formula	space group	case	theory	electron affinity (EA) [eV]
Zn2WO4 (zinc tungsten oxide)	C2/c, monoclinic	(24-1) surface, top layer a half layer of O, then Zn, ZnWO2, a half layer of O and 2 O, from the bulk band edges	r2SCAN+U	4.3
magnesium hexafluorogermanate(01-12) slab	R-3, rhombohedral	top layer F, then 2 F, from the bulk band edges	HSE06	3.6
Bi2Sr5Te2S6(0001) slab	P-3m1, trigonal	top layer Te, then Bi, from the bulk band edges	r2SCAN+rVV10	4.1
Ga3AlN4 (gallium aluminum nitride)	Cm, monoclinic	(11-1) surface, top layer GaAlN2, then Ga2N2, from the bulk band edges	HSE06	2.7